Task: estimate the DD-RSH-CAM result for an interstitial Na atom (Naᵢ) in monoclinic hafnia (P2₁/c) (remark: this charge state isn't settled).
Answer: r_min(Na–O), charge state q = -1 2.03 angstrom

Task: estimate the hybrid DFT (HSE06) result for Na substituting for Ti (Na(Ti)) in rutile (titania).
Answer: r_min(Na–O), charge state q = +1 2.11 angstrom, distance of the Na atom from the lattice site, charge +1 0.10 angstrom, r_min(Na–O), charge state q = -3 2.15 angstrom and distance of the Na atom from the lattice site, charge -3 0.01 angstrom

Task: estimate the DFT (r2SCAN) result for interstitial Na in ZrSiO4 (I41/amd).
Answer: r_min(Na–O), charge state q = +1 2.02 angstrom and r_min(Na–O), charge state q = 0 2.03 angstrom